formula	space group	functional	convex hull distance ΔE_hull [meV per atom]	theoretical density [g/cm³]
hexagonal Cs₃Mo₂Cl₉	P6₃/mmc, No. 194	r2SCAN+U+rVV10	0.0	3.70